Calculated properties

Compound, Space group, Theory, Highest mode slope [cm-1/GPa], Highest mode Gruneisen parameter, Least Gruneisen parameter of modes from 50 cm-1, Bulk modulus [GPa]
trigonal AlGa2Pd2, P-3m1, r2SCAN meta-GGA, 5.2, 2.23, 1.2, 132
YNiIn2, Cmcm, r2SCAN meta-GGA, 3.6, 1.63, 1.4, 88
Y2In, P63/mmc, r2SCAN meta-GGA, 4.0, 1.30, 0.5, 56
Y3MgO, Pm-3m, r2SCAN meta-GGA, 10.7, 2.22, 0.2, 73
Heusler InZrCu2, -, r2SCAN meta-GGA, 3.0, 2.04, 2.0, 130
tetragonal In2Ba3O6, I4/mmm, r2SCAN meta-GGA, 6.3, 1.12, 0.45, 100
rhombohedral Ga2Zr5C3, R-3m, r2SCAN meta-GGA, 3.8, 0.93, 0.93, 146
rhombohedral Mo2Ba3O9, R-3c, r2SCAN meta-GGA, 3.3, 0.29, -0.14, 76